Compound; Case; Theory; Remark; Result
aqueous-phase Si–Cl hydrolysis of SiCl(OH)2-Cl by H2O; associative reaction in pure water with 3 more waters included explicitly; r²SCAN-D4/SMD//B3LYP-D4; this method missed its lab check; "complexation free energy at 25 °C (reactant complex minus separated reactants) 0.1 kJ/mol; Gibbs free energy change at 25 °C from the separated reactants to transition state 1 (Si-O bond-forming step) 35.8 kJ/mol; Gibbs free energy change for forming the intermediate adduct from the separated reactants at 25 °C 14.9 kJ/mol; ΔG of the product complex vs. separated reactants (25 °C) -37.2 kJ/mol"
aqueous cleavage of the Si-Si bond of SiH(OH)-SiH2 in the ring SiH(OH)(SiH2)4 (a cluster model of amorphous silicon) by HF; with 3 extra explicit water molecules and 1 M etchant, via an associative route; r²SCAN-D4/SMD//B3LYP-D4; this method missed its lab check; "complexation free energy at 25 °C (reactant complex minus separated reactants) 15.9 kJ/mol; ΔG_TS1 vs. isolated reactants (Si–F bond making plus 2 H transfers, T = 25 °C) 47.1 kJ/mol; relative Gibbs energy of intermediate 1 (adduct, 25 °C, separated reactants = 0) 43.8 kJ/mol; Gibbs free energy of TS2 (Si–Si bond cleavage) relative to the separated reactants at 25 °C 69.9 kJ/mol; ΔG of the second intermediate vs. separated reactants (bond broken, new group bound to the center, 25 °C) 46.8 kJ/mol; ΔG of the product complex vs. separated reactants (25 °C) -89.7 kJ/mol"
SiON wet-etch step in which OH⁻ cleaves the Si-N bond of the model cluster Si(OSiH3)(NH2)2-NHSiH3 in water; with 3 extra explicit water molecules and 1 M etchant, via an associative route; ωB97M-V/SMD//B3LYP-D4; this method missed its lab check; "complexation free energy at 25 °C (reactant complex minus separated reactants) 27.2 kJ/mol; Gibbs free energy change at 25 °C from the separated reactants to transition state 1 (Si-O bond-forming step) 55.3 kJ/mol; relative Gibbs energy of intermediate 1 (adduct, 25 °C, separated reactants = 0) 14.8 kJ/mol; ΔG of TS2 vs. separated reactants (H transfer, 25 °C) 52.2 kJ/mol; Gibbs energy ΔG of the 2nd intermediate (addition complex) relative to the infinitely separated reactants at 25 °C 52.1 kJ/mol; ΔG of the product complex vs. separated reactants (25 °C) -20.7 kJ/mol"
the aqueous cleavage of the Si-N bond of Si(NHSiH3)2(OH)-NHSiH3 (a cluster model of silicon nitride) by NH2O⁻; 3 further explicit waters, etchant at 1 mol/L, associative path; r²SCAN-D4/SMD//B3LYP-D4; this method missed its lab check; "complexation free energy at 25 °C (reactant complex minus separated reactants) -17.3 kJ/mol; Gibbs free energy change at 25 °C from the separated reactants to transition state 1 (Si-O bond-forming step) 24.0 kJ/mol; relative Gibbs energy of intermediate 1 (adduct, 25 °C, separated reactants = 0) 12.8 kJ/mol; ΔG of TS2 vs. separated reactants (H transfer, 25 °C) 23.1 kJ/mol; Gibbs energy ΔG of the 2nd intermediate (addition complex) relative to the infinitely separated reactants at 25 °C 26.2 kJ/mol; ΔG‡ for Si-N bond cleavage via TS3 measured from the separated reactants at 25 °C 30.4 kJ/mol"
the aqueous cleavage of the Mo-O bond of MoO2(OH)-OMoO2OH (a cluster model of MoO3) by F⁻; 3 further explicit waters, etchant at 1 mol/L, a path on which the metal first binds the new group; DLPNO-CCSD(T)/CBS//B3LYP-D4 plus ωB97M-V/SMD solvation; "this method missed its lab check; includes the metal's uptake of water; the metal may hold too few waters; forms with a further bridge, which can be much lower, were left out"; "complexation free energy at 25 °C (reactant complex minus separated reactants) -16.3 kJ/mol; Gibbs free energy of the first transition state (Mo-F bond formation and H transfer) relative to the separated reactants at 25 °C -1.1 kJ/mol; Gibbs free energy of the intermediate (bond intact, new non-water ligand on the metal) relative to the separated reactants at 25 °C -31.0 kJ/mol; ΔG of the product complex vs. separated reactants (25 °C) -1.4 kJ/mol"
the aqueous cleavage of the Si-N bond of Si(NHSiH3)3-NH2 (a cluster model of silicon nitride) by water (helped by H2SO4); 3 further explicit waters, etchant at 1 mol/L, its parts already together, associative path; ωB97M-V/SMD//B3LYP-D4; this method missed its lab check; "complexation free energy at 25 °C (reactant complex minus separated reactants) -25.2 kJ/mol; Gibbs free energy change at 25 °C from the separated reactants to transition state 1 (Si-O bond-forming step) 9.6 kJ/mol; relative Gibbs energy of intermediate 1 (adduct, 25 °C, separated reactants = 0) -2.8 kJ/mol; ΔG of TS2 vs. separated reactants (H transfer, 25 °C) 9.0 kJ/mol; Gibbs energy ΔG of the 2nd intermediate (addition complex) relative to the infinitely separated reactants at 25 °C -1.7 kJ/mol; free energy of adduct intermediate IM3 with respect to the isolated reactants at 25 °C -42.6 kJ/mol"
aqueous cleavage of the Si-O bond of SiF2-O in the ring SiF2O(SiH2O)4 (a cluster model of SiO2) by water; associative reaction in pure water with 3 more waters included explicitly; ωB97M-V/SMD//B3LYP-D4; this method missed its lab check; "complexation free energy at 25 °C (reactant complex minus separated reactants) 19.2 kJ/mol; Gibbs free energy change at 25 °C from the separated reactants to transition state 1 (Si-O bond-forming step) 36.9 kJ/mol; relative Gibbs energy of intermediate 1 (adduct, 25 °C, separated reactants = 0) 18.7 kJ/mol; Gibbs energy ΔG of the 2nd intermediate (addition complex) relative to the infinitely separated reactants at 25 °C 32.9 kJ/mol; free energy of adduct intermediate IM3 with respect to the isolated reactants at 25 °C 41.0 kJ/mol; ΔG of the product complex vs. separated reactants (25 °C) 26.1 kJ/mol"
aqueous-phase scission of the titanium–oxygen bond in TiF3-OTi(OH)3 (a molecular model for TiO2) by the OH⁻ ion; hydrolysis reaction, 3 additional explicit waters, etchant concentration 1 mol/L; ωB97M-V/SMD//B3LYP-D4; "this method missed its lab check; includes the metal's uptake of water; the metal may hold too few waters; forms with a further bridge, which can be much lower, were left out"; "complexation free energy at 25 °C (reactant complex minus separated reactants) -86.6 kJ/mol; Gibbs free energy of activation for Ti–O bond cleavage at 25 °C relative to the separated reactants -42.1 kJ/mol; ΔG of the product complex vs. separated reactants (25 °C) -68.8 kJ/mol"
the aqueous cleavage of the Si-N bond of Si(OH)3-N(CH3)2 (a cluster model of SiCN) by HF with H3O⁺; 3 further explicit waters, etchant at 1 mol/L, its parts already together, associative path; PBE0-D3(BJ)/SMD//B3LYP-D4; this method missed its lab check; "complexation free energy at 25 °C (reactant complex minus separated reactants) -42.4 kJ/mol; Gibbs free energy of the first transition state (Si-F bond formation and H transfer) relative to the separated reactants at 25 °C -13.1 kJ/mol; Gibbs free energy change for forming the intermediate adduct from the separated reactants at 25 °C -65.5 kJ/mol; free-energy change from the separated reactants to the second transition state (Si–N bond scission accompanied by hydrogen transfer) at 25 °C -32.9 kJ/mol; ΔG of the product complex vs. separated reactants (25 °C) -127.5 kJ/mol"
low-k OSG Si-O scission by F⁻(aq) with NH4⁺(aq) (cluster model Si(CH3)3-OSiH3); 1 M pre-complexed etchant, +3 explicit H2O, associative route; LC-ωPBE-D3(BJ)/SMD//B3LYP-D4; this method missed its lab check; "complexation free energy at 25 °C (reactant complex minus separated reactants) 31.0 kJ/mol; Gibbs free energy change at 25 °C from the separated reactants to transition state 1 (Si-F bond-forming step) 87.9 kJ/mol; Gibbs free energy change for forming the intermediate adduct from the separated reactants at 25 °C 81.3 kJ/mol; Gibbs free energy of TS2 (Si–O bond cleavage) relative to the separated reactants at 25 °C 81.3 kJ/mol; ΔG of the product complex vs. separated reactants (25 °C) 51.4 kJ/mol"
the aqueous cleavage of the B-N bond of B(OH)2-NHB(NH2)2 (a cluster model of boron nitride) by water; 3 further explicit waters, in pure water, associative path; ωB97M-V/C-PCM//B3LYP-D4; this method missed its lab check; "complexation free energy at 25 °C (reactant complex minus separated reactants) 26.3 kJ/mol; relative Gibbs energy of intermediate 1 (adduct, 25 °C, separated reactants = 0) 66.1 kJ/mol; Gibbs free energy of TS2 (3 H transfers) relative to the separated reactants at 25 °C 96.0 kJ/mol; Gibbs energy ΔG of the 2nd intermediate (addition complex) relative to the infinitely separated reactants at 25 °C 19.9 kJ/mol; ΔG‡ for B-N bond cleavage via TS3 measured from the separated reactants at 25 °C 29.4 kJ/mol; ΔG of the product complex vs. separated reactants (25 °C) -6.0 kJ/mol"
aqueous Ge–Ge bond scission in the Ge model cluster GeHF2–GeH3 by HF; with 3 extra explicit water molecules and 1 M etchant, via an associative route; r²SCAN-D4/SMD//B3LYP-D4; this method missed its lab check; "complexation free energy at 25 °C (reactant complex minus separated reactants) 26.9 kJ/mol; relative Gibbs energy of intermediate 1 (adduct, 25 °C, separated reactants = 0) 18.7 kJ/mol; ΔG of the second intermediate vs. separated reactants (bond broken, new group bound to the center, 25 °C) 149.3 kJ/mol; ΔG of the product complex vs. separated reactants (25 °C) 12.2 kJ/mol"
oxidation of the Si-Si bond in the SiGe cluster model SiH(GeH3)(SiH3)-SiH3 by aqueous H2O2; 3 extra explicit H2O, [etchant] = 1 M, multistep oxidation pathway; LC-ωPBE-D3(BJ)/SMD//B3LYP-D4; this method missed its lab check; "complexation free energy at 25 °C (reactant complex minus separated reactants) 27.2 kJ/mol; ΔG_TS1 vs. isolated reactants (Si–O bond making plus 2 H transfers, T = 25 °C) 108.7 kJ/mol; Gibbs energy change on forming the intermediate (bond not yet broken) from the isolated reactants at 25 °C 108.4 kJ/mol; Gibbs energy at 25 °C of the second activated complex (formation of Si–O, scission of Si–Si and O–O, transfer of hydrogen) taking the separated reactants as zero 153.5 kJ/mol; ΔG of the product complex vs. separated reactants (25 °C) -440.2 kJ/mol"
aqueous cleavage of the Si-H bond of Si(AsH2)(SiH3)(OH)-H (a cluster model of silicon with arsenic) by HF2⁻; with 3 extra explicit water molecules and 1 M etchant, via an associative route; LC-ωPBE-D3(BJ)/SMD//B3LYP-D4; this method missed its lab check; "complexation free energy at 25 °C (reactant complex minus separated reactants) 21.3 kJ/mol; Gibbs free energy change at 25 °C from the separated reactants to transition state 1 (Si-F bond-forming step) 54.7 kJ/mol; Gibbs free energy change for forming the intermediate adduct from the separated reactants at 25 °C 36.9 kJ/mol; G(TS2) − G(separated reactants) for the Si–H bond-breaking and H-transfer step at 25 °C 64.6 kJ/mol; ΔG of the product complex vs. separated reactants (25 °C) -58.0 kJ/mol"
H3PO4-promoted aqueous-phase hydrolysis of the Si-O linkage in the Si(OSiH3)3-OSiH3 cluster representing SiO2; 3 more waters included explicitly, 1 mol dm⁻³ etchant, proceeds directly with no adduct; ωB97M-V/C-PCM//B3LYP-D4; this method missed its lab check; "complexation free energy at 25 °C (reactant complex minus separated reactants) 37.6 kJ/mol; relative free energy of the TS (Si-O formation, Si-O cleavage and 4 H transfers, separated reactants = 0, 25 °C) 106.5 kJ/mol; ΔG of the product complex vs. separated reactants (25 °C) 37.9 kJ/mol"
aqueous-phase scission of the aluminum–oxygen bond in Al(OH)F(H2O)-OAl(OH)2(H2O) (a molecular model for Al2O3) by the HF2⁻ ion; 3 added explicit waters, c(etchant) = 1 mol/L, via initial addition of the new group to the metal; LC-ωPBE-D3(BJ)/SMD//B3LYP-D4; "this method missed its lab check; includes the metal's uptake of water; the metal may hold too few waters; forms with a further bridge, which can be much lower, were left out"; "complexation free energy at 25 °C (reactant complex minus separated reactants) 3.5 kJ/mol; Gibbs free energy of the first transition state (Al-F bond formation and H transfer) relative to the separated reactants at 25 °C 14.7 kJ/mol; relative free energy ΔG of IM1 at 25 °C (bond still intact, new ligand other than water at the metal centre, separated reactants taken as zero) -55.8 kJ/mol; ΔG of TS2 vs. separated reactants (Al–F formation, 25 °C) -22.2 kJ/mol; ΔG of the second intermediate vs. separated reactants (bond intact, new ligand other than H2O on the metal, 25 °C) -80.9 kJ/mol; ΔG‡ for Al-O bond cleavage via TS3 measured from the separated reactants at 25 °C -40.0 kJ/mol"
Hf–O bond cleavage in Hf(OH)3-OHf(OH)3 (a cluster model of HfO2) by NH3 in aqueous solution; 3 added explicit waters, c(etchant) = 1 mol/L, via initial addition of the new group to the metal; ωB97M-V/C-PCM//B3LYP-D4; "this method missed its lab check; includes the metal's uptake of water; the metal may hold too few waters; forms with a further bridge, which can be much lower, were left out"; "complexation free energy at 25 °C (reactant complex minus separated reactants) -119.7 kJ/mol; Gibbs free energy change at 25 °C from the separated reactants to transition state 1 (Hf-N bond-forming step) -107.1 kJ/mol; Gibbs free energy of the intermediate (bond intact, new non-water ligand on the metal) relative to the separated reactants at 25 °C -165.1 kJ/mol; Gibbs free energy of TS2 (Hf–O bond cleavage) relative to the separated reactants at 25 °C -86.1 kJ/mol; ΔG of the product complex vs. separated reactants (25 °C) -104.5 kJ/mol"
the aqueous cleavage of the Si-F bond of Si(OH)F2-F by water; 3 further explicit waters, in pure water, associative path; ωB97M-V/C-PCM//B3LYP-D4; this method missed its lab check; "complexation free energy at 25 °C (reactant complex minus separated reactants) 14.0 kJ/mol; Gibbs free energy change at 25 °C from the separated reactants to transition state 1 (Si-O bond-forming step) 23.8 kJ/mol; relative Gibbs energy of intermediate 1 (adduct, 25 °C, separated reactants = 0) 13.6 kJ/mol; Gibbs energy ΔG of the 2nd intermediate (addition complex) relative to the infinitely separated reactants at 25 °C 20.5 kJ/mol; ΔG‡ for Si-F bond cleavage via TS3 measured from the separated reactants at 25 °C 42.7 kJ/mol; ΔG of the product complex vs. separated reactants (25 °C) 19.6 kJ/mol"
aqueous-phase attack of the HF2⁻ ion that cleaves the Si–N bond of Si(NH2)F2-NH2 (a cluster representing silicon nitride); with 3 extra explicit water molecules and 1 M etchant, via an associative route; LC-ωPBE-D3(BJ)/SMD//B3LYP-D4; this method missed its lab check; "complexation free energy at 25 °C (reactant complex minus separated reactants) 32.2 kJ/mol; Gibbs free energy change at 25 °C from the separated reactants to transition state 1 (Si-F bond-forming step) 43.6 kJ/mol; relative Gibbs energy of intermediate 1 (adduct, 25 °C, separated reactants = 0) -0.5 kJ/mol; Gibbs free energy of TS2 (2 H transfers) relative to the separated reactants at 25 °C 2.9 kJ/mol; Gibbs energy ΔG of the 2nd intermediate (addition complex) relative to the infinitely separated reactants at 25 °C -34.5 kJ/mol; relative Gibbs energy of the third transition state (Si-F bond formation, 25 °C, separated reactants = 0) -2.6 kJ/mol"
the aqueous cleavage of the Si-O bond of Si(CH3)3-OSiH3 (a cluster model of a low-k organosilicate) by HF2⁻; 3 further explicit waters, etchant at 1 mol/L, associative path; DLPNO-CCSD(T)/CBS//B3LYP-D4 plus ωB97M-V/SMD solvation; this method missed its lab check; "complexation free energy at 25 °C (reactant complex minus separated reactants) 31.8 kJ/mol; Gibbs free energy change at 25 °C from the separated reactants to transition state 1 (Si-F bond-forming step) 87.7 kJ/mol; Gibbs free energy change for forming the intermediate adduct from the separated reactants at 25 °C 79.9 kJ/mol; ΔG of the product complex vs. separated reactants (25 °C) 29.0 kJ/mol"
the aqueous cleavage of the Ge-S bond of Ge(OH)3-SGeH3 (a cluster model of sulfur-passivated germanium) by F⁻; 3 further explicit waters, etchant at 1 mol/L, associative path; PBE0-D3(BJ)/SMD//B3LYP-D4; this method missed its lab check; "complexation free energy at 25 °C (reactant complex minus separated reactants) 14.9 kJ/mol; Gibbs free energy change at 25 °C from the separated reactants to transition state 1 (Ge-F bond-forming step) 41.0 kJ/mol; Gibbs free energy change for forming the intermediate adduct from the separated reactants at 25 °C 22.8 kJ/mol; Gibbs free energy of TS2 (Ge–S bond cleavage) relative to the separated reactants at 25 °C 44.5 kJ/mol; ΔG of the product complex vs. separated reactants (25 °C) 33.5 kJ/mol"
cleavage of the Ge-H bond in GeH(GeH3)2-H (Ge cluster model) by aqueous OH⁻; 3 more waters included explicitly, 1 mol dm⁻³ etchant, proceeds directly with no adduct; DLPNO-CCSD(T)/CBS//B3LYP-D4 plus ωB97M-V/SMD solvation; this method missed its lab check; "complexation free energy at 25 °C (reactant complex minus separated reactants) 36.1 kJ/mol; Gibbs free energy change from the separated reactants to the bond-cleaved intermediate bearing a new group on the central atom at 25 °C 125.1 kJ/mol; ΔG of TS2 vs. separated reactants (H transfer, 25 °C) 128.5 kJ/mol; ΔG of the product complex vs. separated reactants (25 °C) 19.4 kJ/mol"
aqueous cleavage of the Ge-Si bond of GeH-Si at a corner of a ten-atom cage cut from silicon and capped with H, as on a (111) face, with Si elsewhere (a cluster model of SiGe) by HF2⁻; 3 more waters included explicitly, 1 mol dm⁻³ etchant, proceeds directly with no adduct; LC-ωPBE-D3(BJ)/SMD//B3LYP-D4; this method missed its lab check; "complexation free energy at 25 °C (reactant complex minus separated reactants) 28.6 kJ/mol; free-energy barrier from the separated reactants for Ge–F bond formation and Ge–Si bond cleavage with hydrogen transfer at 25 °C 188.9 kJ/mol; ΔG of the product complex vs. separated reactants (25 °C) 57.4 kJ/mol"
the aqueous cleavage of the Si-Si bond of Si(OH)3-SiH3 (a cluster model of silicon) by NH2O⁻; 3 further explicit waters, etchant at 1 mol/L, associative path; ωB97M-V/SMD//B3LYP-D4; this method missed its lab check; "complexation free energy at 25 °C (reactant complex minus separated reactants) -30.8 kJ/mol; Gibbs free energy change at 25 °C from the separated reactants to transition state 1 (Si-O bond-forming step) 5.8 kJ/mol; relative Gibbs energy of intermediate 1 (adduct, 25 °C, separated reactants = 0) -5.1 kJ/mol; Gibbs free energy of TS2 (Si–Si bond cleavage) relative to the separated reactants at 25 °C 8.5 kJ/mol; ΔG of the second intermediate vs. separated reactants (bond broken, new group bound to the center, 25 °C) -22.4 kJ/mol; TS3 free energy referenced to the free reactants (H transfer, 25 °C) -20.1 kJ/mol"